Calculated properties

Within DFT-LDA, Sb at a substitutional site (SbSe) in elemental selenium (space group P3121) (11.1% Sb substitution) is found to have a calculated HOMO-LUMO gap of 0.000 eV.